Calculated properties

Task: estimate the r2SCAN meta-GGA result for the (110) surface plane of Pd<sub>2</sub>Ca<sub>5</sub> in #15 (Ca-terminated, with Pd beneath).
Answer: shift of the outer Ca atoms toward the vacuum, relative to the slab midplane -0.46 Å

Q: What does r2SCAN+rVV10 give for the (001) surface plane of SnZrS<sub>3</sub> in #62 (S-terminated, with Sn beneath)?
A: The shift of the outer S atoms toward the vacuum, relative to the slab midplane is 0.02 Å.

Q: What does r2SCAN meta-GGA give for the (011) surface plane of RuNiSc in #74 (terminated by half a plane of Ru, with Sc beneath)?
A: The shift of the outer Ru atoms toward the vacuum, relative to the slab midplane is -0.07 Å.

Q: What does r2SCAN meta-GGA give for the (100) surface plane of TaBa<sub>2</sub>O<sub>3</sub>N in #63 (BaO-terminated, with TaON beneath)?
A: The shift of the outer Ba atoms toward the vacuum, relative to the slab midplane is -0.02 Å and the shift of the outer O atoms toward the vacuum, relative to the slab midplane is -0.03 Å.

Q: What does r2SCAN meta-GGA give for the (11-2) surface plane of Ba<sub>2</sub>CdB<sub>2</sub>O<sub>6</sub> in #12 (O-terminated, with O and Ba beneath)?
A: The shift of the outer O atoms toward the vacuum, relative to the slab midplane is -0.45 Å.

Task: estimate the r2SCAN meta-GGA result for the (2-1-13) surface plane of PtLi<sub>8</sub>O<sub>6</sub> in #148 (Li-terminated, with Li, Li and O beneath).
Answer: shift of the outer Li atoms toward the vacuum, relative to the slab midplane -0.04 Å

Q: What does r2SCAN meta-GGA give for the (100) surface plane of W<sub>2</sub>Sr<sub>2</sub>N<sub>5</sub> in #12 (N-terminated, with W beneath)?
A: The shift of the outer N atoms toward the vacuum, relative to the slab midplane is 0.09 Å.

Q: What does r2SCAN meta-GGA give for the (001) surface of LaNi2Ge2 in I4/mmm (ending in half a plane of La over Ge)?
A: The shift of the outer La atoms toward the vacuum, relative to the slab midplane is -0.35 Å.